Task: estimate the rev-vdW-DF2//r2SCAN+rVV10 result for the reaction O-H* + SiMe3(NMe2) → O-SiMe3* + HNMe2 (SiMe3(NMe2) = (dimethylamino)trimethylsilane) on α-cristobalite SiO2(101) with 4.9 Q³ silanols per nm² (1.63 nm² periodic slab model) (remark: r2SCAN+rVV10 missed its lab check on barriers).
Answer: barrier height measured from the adsorbed state 0.61 eV and transition-state energy relative to the separated reactants -0.36 eV

Q: What does rev-vdW-DF2//r2SCAN+rVV10 give for the reaction Ge2H6(g) → GeH3* + GeH3* (dissociative adsorption; the two halves go to the two atoms of one dimer) at whichever two nearby dimer atoms give the lowest path (bare Ge and bare Ge) on clean Ge(001)-(2×1) under +1.5% biaxial strain (2.64 nm² simulation cell) (remark: r2SCAN+rVV10 missed its lab check on barriers; a lower path may exist)?
A: The ΔE‡ (from the adsorbed state) is 0.68 eV, the transition-state energy relative to the separated reactants is 0.17 eV, the reverse barrier is 1.79 eV and the overall energy barrier (largest rise from any state to a later one) is 0.68 eV.

Task: estimate the HSE06-D3(BJ)//r2SCAN+rVV10 with a CCSD(T) cluster correction result for the etch step (*Si)3SiF + H2O(g) → (*Si)2SiF(OH) + *SiH (H2O breaking the Si-Si back bond) on F-terminated Si(111) (one F per surface Si atom) (lateral cell size: 1.15 nm²) (remark: r2SCAN+rVV10 missed its lab check on barriers).
Answer: barrier height ΔE‡ above the adsorbed pre-reaction complex 1.69 eV, transition-state energy relative to the separated reactants 1.50 eV, reverse barrier 1.74 eV and overall energy barrier (largest rise from any state to a later one) 1.69 eV

Task: estimate the rev-vdW-DF2//r2SCAN+rVV10 result for the reaction MoCl5 → MoCl4* + Cl* at a full inhibitor layer of methanesulfonic acid (bound by MeSO3H → CH3SO3* + ½ H2; 5.9 per nm²), less one molecule per cell, on clean molybdenum (110) surface (1.54 nm² periodic slab model) (remark: not checked against measurements; a higher saddle may lie on the way; an unconfirmed saddle; the adsorbed precursor is ionized, so this holds only at about one per cell; the reference layer relaxed to a lower form).
Answer: barrier height measured from the adsorbed state 2.31 eV

Q: What does rev-vdW-DF2//r2SCAN+rVV10 give for the reaction [C5H7O2]* + Mo(PhEt)2 → [C5H7O2]Mo(PhEt)* + PhEt (Mo(PhEt)2 = bis(ethylbenzene)molybdenum) at a full inhibitor layer of acetylacetone (enol) (bound by Hacac + OH* → C5H7O2* + H2O; 3.6 per nm²) on amorphous Al2O3 with 7.2 OH per 100 Å² of surface (1.11 nm² periodic slab model) (remark: not checked against measurements; crowded by its periodic images; from a constrained structure, not a true saddle; one patch of a glass that a learned potential made; the slab has a lower form; the top may be a constrained point on the way into the layer; the true top may be higher)?
A: The barrier height measured from the adsorbed state is 2.52 eV.

Q: What does r2SCAN+rVV10 give for the reaction SiH2Cl2(g) → SiH2Cl* + Cl* (dissociative adsorption; SiH2Cl goes to the C atom and Cl to the Si atom) at two bonded surface atoms (bare Si and bare C) on otherwise H-covered 4H-SiC(11-20) (1.07 nm² simulation cell) (remark: this method missed its lab check on barriers; no saddle was found; the barrier from the intact adsorbed state is unknown)?
A: The activation energy relative to the initial point of the path is 0.00 eV.

Task: estimate the rev-vdW-DF2//r2SCAN+rVV10 result for the etch step (*N)3SiF + H2O(g) → (*N)2SiF(OH) + *NH (H2O breaking the Si-N back bond) on a-Si3N4 with coverages of 4.3 nm⁻² for F and 4.3 nm⁻² for NH (at the Si atom initially bonded to one F (1.58 Å) and three N (1.73, 1.77, 1.80 Å), 1.80 Å bond cleaved, 1.16 nm² surface cell) (remark: r2SCAN+rVV10 missed its lab check on barriers; a higher saddle may lie on the way; its edge-sharing tetrahedra may be unusually reactive; one patch of a glass that a learned potential made; one site of one small amorphous model; the surface is metastable, as it has a lower form).
Answer: barrier height ΔE‡ above the adsorbed pre-reaction complex 0.83 eV, transition-state energy relative to the separated reactants 0.25 eV and reverse barrier 1.73 eV

Q: What does ωB97M-V//r2SCAN+rVV10 give for the reaction O-H* + MoOCl4 → O-MoOCl3* + HCl on amorphous Ta2O5 with 4.7 OH per nm² (1.27 nm² cell) (remark: r2SCAN+rVV10 missed its lab check on barriers; a lower path may exist; a proton moves first, over the path's highest saddle; includes a surface proton's move; one patch of a glass that a learned potential made; other bonds change too; the slab has a lower form)?
A: The barrier height measured from the adsorbed state is 0.33 eV.

Q: What does r2SCAN+rVV10 give for the reaction GeH4(g) → GeH3* + H* (dissociative adsorption; GeH3 goes to the Ge atom and H to the Si atom) at neighbouring atoms of two dimers in one row (bare Si and bare Ge) on clean Si(001)-2×1 (2.36 nm² cell) (remark: this method missed its lab check on barriers; a state with two lone dangling bonds may have a lower, spin-polarized form)?
A: The ΔE‡ (from the adsorbed state) is 0.52 eV, the transition-state energy relative to the separated reactants is 0.06 eV, the reverse barrier is 2.01 eV and the overall energy barrier (largest rise from any state to a later one) is 0.52 eV.

Task: estimate the RPBE//r2SCAN+rVV10 result for the etch step *AlCl + *Cl → AlCl2(g) (the Al is an adatom, and takes Cl from the terrace) on Al(111) with 0.9 Cl per nm² on its terrace (1.10 nm² cell) (remark: not checked against measurements; the saddle may be that of another motion).
Answer: barrier height 0.06 eV and reverse barrier height referenced to the adsorbed products 0.33 eV

Task: estimate the rev-vdW-DF2//r2SCAN+rVV10 result for the reaction O-H* + Si2Cl6 → O-Si(SiCl3)Cl2* + HCl (first ligand exchange; SiCl3 = trichlorosilyl) on hydroxylated m-HfO2(001) (7.6 bridging OH nm⁻²) (1.06 nm² simulation cell) (remark: r2SCAN+rVV10 missed its lab check on barriers; a higher saddle may lie on the way; a lower path may exist).
Answer: ΔE‡ (from the adsorbed state) 1.66 eV, transition-state energy relative to the separated reactants -0.13 eV, ΔE‡_rev (referenced to an intermediate) 1.55 eV and overall kinetic barrier for reaction and desorption (largest cumulative climb between any state and a later one) 1.66 eV

Task: estimate the RPBE//r2SCAN+rVV10 result for the reaction AlCl3 → AlCl2* + Cl* (dissociative adsorption) on adsorbate-free Ir(111) (1.02 nm² simulation cell) (remark: r2SCAN+rVV10 missed its lab check on barriers).
Answer: ΔE‡ (from the adsorbed state) 0.41 eV, transition-state energy relative to the separated reactants -0.24 eV and reverse barrier 0.03 eV

Task: estimate the rev-vdW-DF2//r2SCAN+rVV10 result for the etch step PF3(g) → F (on 1 In and 1 Zn) + PF2 (on 1 O) (PF3 breaking its P-F bond) on bare amorphous InGaZnO4 (1.16 nm² cell) (remark: not checked against measurements; one patch of a glass that a learned potential made).
Answer: barrier height ΔE‡ above the adsorbed pre-reaction complex 0.40 eV, transition-state energy relative to the separated reactants -0.16 eV, reverse barrier 1.04 eV and overall energy barrier (largest rise from any state to a later one) 0.40 eV

Task: estimate the HSE06-D3(BJ)//r2SCAN+rVV10 result for the reaction O-H* + HfCp(NMe2)3 → O-Hf(C5H5)(NMe2)2* + HNMe2 (first ligand exchange) on hydroxylated monoclinic ZrO2(001), with 7.5 bridging OH per nm² (1.07 nm² cell) (remark: r2SCAN+rVV10 missed its lab check on barriers; crowded by its periodic images).
Answer: intrinsic activation energy (adsorbed state to transition state) 0.31 eV, transition-state energy relative to the separated reactants -1.27 eV and reverse activation barrier Ea,r with respect to the adsorbed products 0.51 eV

Task: estimate the rev-vdW-DF2//r2SCAN+rVV10 result for the reaction Ru(tmm)(CO)3 → C7H5O3Ru* + H* (by C-H scission, with the H going to the surface's N; Ru(tmm)(CO)3 = tricarbonyl(trimethylenemethane)ruthenium) on TiN(100) (clean surface) (1.16 nm² periodic slab model) (remark: r2SCAN+rVV10 missed its lab check on barriers).
Answer: barrier height measured from the adsorbed state 1.64 eV and transition-state energy relative to the separated reactants 0.60 eV

Q: What does RPBE//r2SCAN+rVV10 give for the reaction Hf(OiPr)4 → Hf(OiPr)3* + OiPr* (Hf(OiPr)4 = tetraisopropoxohafnium) on bare Ru(0001) (1.57 nm² cell) (remark: r2SCAN+rVV10 missed its lab check on barriers; the saddle may be that of another motion)?
A: The barrier height measured from the adsorbed state is 0.32 eV and the transition-state energy relative to the separated reactants is 1.30 eV.

Task: estimate the rev-vdW-DF2 on r2SCAN+rVV10 geometries result for the reaction Si-O + H2O → Si-OH + H-O of one molecule with one Si-O bond in phosphorus-doped oxide (PSG) with 1 P per 8 Si (Si32P4O74 cell) (at the bond giving the lowest saddle point located) (remark: barely checked against measurements; the glass is a bond-switching model; probably about 0.2 eV too low, to judge by coupled cluster on molecules).
Answer: barrier height from the molecule's lowest-energy configuration adjacent to the bond 0.73 eV

Task: estimate the optB88-vdW//r2SCAN+rVV10 result for the reaction BuCN → C5H8N* + H* (by C-H scission; BuCN = pentanenitrile) on clean copper (111) surface (0.88 nm² periodic slab model) (remark: r2SCAN+rVV10 missed its lab check on barriers).
Answer: barrier height measured from the adsorbed state 1.33 eV and transition-state energy relative to the separated reactants 0.52 eV

Task: estimate the RPBE//r2SCAN+rVV10 result for the reaction PH3(g) → PH2* + H* (dissociative adsorption; PH2 goes to the Al atom and H to the As atom) at two bonded surface atoms (bare Al and bare As) on clean AlAs(110) (1.36 nm² cell) (remark: r2SCAN+rVV10 missed its lab check on barriers).
Answer: ΔE‡ (from the adsorbed state) 1.33 eV, transition-state energy relative to the separated reactants 0.89 eV and reverse barrier 1.02 eV

Task: estimate the HSE06-D3(BJ)//r2SCAN+rVV10 result for the ligand transfer F* + SiCl(CH3)3 → Cl* + SiF(CH3)3, which hands Cl to a top La atom (originally bonded to 9 F) on LaF3(0001) (1.33 nm² cell) (remark: r2SCAN+rVV10 missed its lab check on barriers).
Answer: barrier height measured from the adsorbed state 0.74 eV, transition-state energy relative to the separated reactants 0.04 eV and reverse barrier height referenced to the adsorbed products 0.44 eV

Task: estimate the RPBE//r2SCAN+rVV10 result for the etch step *NbOCl + *Cl → NbOCl2(g) (the Nb is an adatom, and takes Cl from the terrace) on Nb(110) with its terrace covered by 3.3 Cl per nm² (in-plane supercell area: 1.23 nm2) (remark: not checked against measurements).
Answer: barrier height 0.42 eV and reverse reaction barrier with an intermediate as the initial state 0.16 eV